magnesium metasilicate post-perovskite, Mg-site Cr, 1 in every 12 substituted by DFT-r2SCAN → total spin magnetic moment of the cell 4 Bohr magnetons, largest single-site spin moment (m_max) 3.307 Bohr magnetons
K2PbHgCl6 in R3, K-site Ba (site 2 of 2), 1 in every 6 substituted by DFT-PBEsol → total spin magnetic moment of the cell 1 Bohr magnetons, largest single-site spin moment (m_max) 0.359 Bohr magnetons
zinc oxide in R3m, O-site N (site 3 of 4), 25% N doping by r2SCAN+D3(BJ)-ATM (remark: doubtful) → total spin magnetic moment of the cell 0.307 Bohr magnetons, largest single-site spin moment (m_max) 0.208 Bohr magnetons
ordered In0.6Ga0.4N in Imm2, neutral In vacancy (site 2 of 2), 30 atoms/cell by DFT-PBEsol → total spin magnetic moment of the cell 3 Bohr magnetons, largest single-site spin moment (m_max) 0.564 Bohr magnetons
NaMg2AlS4 in I-42m, neutral Na vacancy, 64-atom cell by DFT-r2SCAN → total spin magnetic moment of the cell 1 Bohr magnetons, largest single-site spin moment (m_max) 0.133 Bohr magnetons
HgGeF6 in R-3, S substituting for F, 1 in 24 by r2SCAN+D3(BJ) → total spin magnetic moment of the cell 1 Bohr magnetons, largest single-site spin moment (m_max) 0.665 Bohr magnetons
Sr2AlNbO6 in Fm-3m, Ge substituting for Al, 1 in 4 by AM05 (remark: doubtful) → total spin magnetic moment of the cell 0.018 Bohr magnetons, largest single-site spin moment (m_max) 0.006 Bohr magnetons
RuCo2Ni3Al6 in Pmm2, neutral Ni vacancy (next to 8 Al, 5 Ni and 1 Ru), 24-atom cell by DFT-r2SCAN (remark: doubtful) → total spin magnetic moment of the cell 2.281 Bohr magnetons, largest single-site spin moment (m_max) 0.895 Bohr magnetons